Computed values

We ran r2SCAN on RuOs3P2O10 [C2/m, No. 12] and found that its average distance from Os to its 6 nearest neighbors is 2.100 angstrom and its average distance from Ru to its 6 nearest neighbors is 2.107 angstrom.